Computed values

At the DD-RSH-CAM level, Sn on C's site in Si2CN4 [Aea2] (remark: this charge state isn't settled) shows a distance from the Sn atom to its nearest neighbour, N (charge +3) of 1.98 Å, a displacement of the Sn atom from the lattice site (charge +3) of 2.02 Å, a distance from the Sn atom to its nearest neighbour, N (charge +2) of 1.90 Å, a displacement of the Sn atom from the lattice site (charge +2) of 1.70 Å, a distance from the Sn atom to its nearest neighbour, N (charge +1) of 1.98 Å and a displacement of the Sn atom from the lattice site (charge +1) of 1.33 Å. According to HSE, missing O atom near the interface of a HfO2 film on Si(001) (2.7 Å into the amorphous HfO2 from interface 1, the upper (001) face of Si against HfO2, total charge 0, reaction: the O vacancy + H2 → 2 H on its cations) (remark: one path at one site in one model; the start was held apart, and is no minimum; the H2 is bound to the site; not checked against measurements) has a reaction energy (final less initial state) of -2.06 eV. At the HSE06 on r2SCAN geometries level, a Ga atom (bonded to 4 O; 2.57 Å from the defect) at interstitial H (charge -1; as H on metal; nearest metals In at 1.9 Å, In at 2.1 Å, Ga at 2.3 Å, Ga at 2.6 Å and In at 2.8 Å) in amorphous In-Ga-Zn-O (In:Ga:Zn = 10:1:1) (remark: such values missed their lab check; a learned potential made the glass; usually not the lowest form at this charge) shows a quadrupole coupling C_Q of ⁷¹Ga of 17.6 MHz. At the rev-vdW-DF2 level, the band of the Si-N stretch of NH bonded to Hf and Si (one mode per cell) at the reacting site after the step N-H* + Hf(NEtMe)4 → N-Hf(NEtMe)3* + HNEtMe on β-Si3N4(0001) surface terminated with 6.0 NH2 and 6.0 NH per nm² (1.5 nm² surface cell) (remark: such values missed their lab check in r2SCAN+rVV10; the product may have lower forms) shows a harmonic wavenumber of 861 cm-1.